{"formula": "substitutional Ru on Ti sites at the (131) twin boundary in C54 TiSi2", "case": "solute coverage 1.37 nm⁻², axes a < b < c", "xc": "DFT-r2SCAN", "shortest Ru-Si distance [Å]": 2.43, "Bader charge of the Ru solute [e]": -0.89, "expansion normal to the boundary, relative to the clean one [Å]": 0.04}
{"formula": "tetragonal (P42/nmc) HfO2 with Eu on 6.25% of the cation sites and compensating vacancies on 1.56% of the O sites", "case": "stress-free, one quasi-random Hf30Eu2O63 cell", "xc": "r2SCAN+rVV10", "remark": "this method missed its lab check; the tetragonal cell is distorted, and is tetragonal only on average", "energy relative to the polar Pca21 phase [meV per formula unit]": 30.2}